SnNi2Se3 (P-3m1) by PBEsol => density of states N(E) averaged over approximately EF ± 0.4 eV 0.534 states/eV per atom
WPdNi6 (#123), Pt_Pd defect, 1 in 4 by HSEsol => density of states N(E) averaged over approximately EF ± 0.4 eV 0.369 states/eV per atom
MnCo2CuN (#10), Cr_Cu defect, 1 in 6 by r²SCAN+rVV10 => density of states N(E) averaged over approximately EF ± 0.4 eV 0.553 states/eV per atom, DOS spin polarization near EF -36.57 %, cell spin magnetic moment 43.19 Bohr magnetons, maximum site-projected spin moment 3.442 Bohr magnetons
Y3Au2Ga (#123), Y_i^× defect, 24-atom cell by HISS => density of states N(E) averaged over approximately EF ± 0.4 eV 0.406 states/eV per atom
A-site-ordered perovskite SrFe4Cu3O12, V_Fe^× defect, 40-atom cell by BEEF-vdW => density of states N(E) averaged over approximately EF ± 0.4 eV 0.399 states/eV per atom, DOS spin polarization near EF -10.50 %, cell spin magnetic moment 19.67 Bohr magnetons, maximum site-projected spin moment 3.304 Bohr magnetons
Mn4Fe2GeSi (P-4m2), As substituting for Ge, 1 in 4 by PBEsol (remark: doubtful) => density of states N(E) averaged over approximately EF ± 0.4 eV 0.602 states/eV per atom, DOS spin polarization near EF 64.09 %, cell spin magnetic moment 17.08 Bohr magnetons, maximum site-projected spin moment 2.371 Bohr magnetons
L12-ordered Au3Cu, Cr_Au defect, 8.33% Cr by LDA => density of states N(E) averaged over approximately EF ± 0.4 eV 0.313 states/eV per atom, DOS spin polarization near EF 7.76 %, cell spin magnetic moment 4.098 Bohr magnetons, maximum site-projected spin moment 3.463 Bohr magnetons
La2Rh4ZnGa3 (#115), V_Rh^× defect (site 2 of 3), 30-atom cell by HISS => density of states N(E) averaged over approximately EF ± 0.4 eV 0.423 states/eV per atom
CoIn6 (#123) by r²SCAN+SOC => density of states N(E) averaged over approximately EF ± 0.4 eV 0.573 states/eV per atom
Ag2HgSnSe2Te2 (#42), Bi_Hg defect, 1 in 4 by HSEsol => density of states N(E) averaged over approximately EF ± 0.4 eV 0.111 states/eV per atom
ordered Hf0.4Zr0.6N (#139), V_Hf^× defect, 50-atom cell by r2SCAN => density of states N(E) averaged over approximately EF ± 0.4 eV 0.259 states/eV per atom
AuCu2 (#139) by r²SCAN+SOC => density of states N(E) averaged over approximately EF ± 0.4 eV 0.297 states/eV per atom
Y3Au2Al (#123) by WC => density of states N(E) averaged over approximately EF ± 0.4 eV 0.642 states/eV per atom
CaRu2C2 (I4/mmm) by HSE06 => density of states N(E) averaged over approximately EF ± 0.4 eV 0.258 states/eV per atom
Fe5Pt2PdNi2 (P4mm) by AM05 => density of states N(E) averaged over approximately EF ± 0.4 eV 0.878 states/eV per atom, DOS spin polarization near EF -55.57 %, maximum site-projected spin moment 2.944 Bohr magnetons
NbRh3 (Pm-3m), Na substituting for Nb, 12.5% Na by LDA => density of states N(E) averaged over approximately EF ± 0.4 eV 0.705 states/eV per atom
Mg2InBi (#59), Hg_In defect, 1 in 8 by N12 => density of states N(E) averaged over approximately EF ± 0.4 eV 0.443 states/eV per atom
AgCu4In (#216) by rMS-RPBEl => density of states N(E) averaged over approximately EF ± 0.4 eV 0.349 states/eV per atom
MoNi6Al (#123), V_Mo^× defect, 32-atom cell by PBEsol => density of states N(E) averaged over approximately EF ± 0.4 eV 0.782 states/eV per atom
Au4InSb (P2/c) by r²SCAN+D4+SOC => density of states N(E) averaged over approximately EF ± 0.4 eV 0.353 states/eV per atom
Sc2ZrNiCu2Al3 (#38) by r2SCAN => density of states N(E) averaged over approximately EF ± 0.4 eV 0.620 states/eV per atom
tetragonal iron disilicide, Sc_Fe defect, 1 in 8 by r2SCAN (remark: doubtful) => density of states N(E) averaged over approximately EF ± 0.4 eV 0.335 states/eV per atom, DOS spin polarization near EF 26.01 %, cell spin magnetic moment 4.499 Bohr magnetons, maximum site-projected spin moment 0.949 Bohr magnetons
Sc8P3S4O (R-3m), Se substituting for P, 1 in 6 by LDA => density of states N(E) averaged over approximately EF ± 0.4 eV 0.439 states/eV per atom
Y3AsTe2 (P-3m1), Zr substituting for Y (next to 3 As and 3 Te), 1 in 12 by LDA => density of states N(E) averaged over approximately EF ± 0.4 eV 0.544 states/eV per atom